Calculated properties

r2SCAN on HSE06 geometries run on anatase TiO2 (I41/amd), Co on Ti's site, charge -2, spin 3/2, about C2 symmetry, nucleus: O with 2 Ti at 1.86 to 1.87 Å and 1 Co at 2.13 Å, 2.13 Å from the atom with the most spin, mean of 2 alike (remark: in a test radical the isotropic part was over 25% off the all-electron value) finished: isotropic hyperfine interaction with the oxygen-17 nucleus = -12.8 MHz, electron–nuclear dipolar coupling constant T for ¹⁷O (A∥ = A_iso + 2T) = -2.86 MHz
HSE06 on r2SCAN geometries run on In-Ga-O in the amorphous phase (In:Ga at. ratio 2:1), In atom (bonded to 6 O at 2.08 to 2.52 Å), melt-quench model no. 4, without defects (remark: such values missed their lab check, which had only other elements; a learned potential made the glass) finished: ¹¹⁵In quadrupolar coupling constant C_Q = 323 MHz
optB86b-vdW run on 6-layer WS2 slab with layer registry AbA BcB CaC AbA BcB AbA, anions in capitals, bottom-up stacking notation, uppercase anions (remark: not checked against measurements) finished: valence band maximum with respect to the top-surface vacuum level = -5.316 eV, energy of the conduction band bottom with the top-side vacuum level set to zero = -4.292 eV
PBEsol ΔSCF on r2SCAN+rVV10 geometries run on hydroxylated α-Al2O3(0001), with 5.1 terminal OH and 5.1 bridging OH per nm², N atom (bonded to 2 H and C, and to Al of the surface; donating an H bond to O) of intact adsorbed aniline, coverage 0.73 per nm² (remark: not checked against measurements; at best metastable, as a reacted form is lower; a bond of the surface opens) finished: N 1s binding energy shift relative to N bonded to 2 H and C in gas-phase aniline = 1.14 eV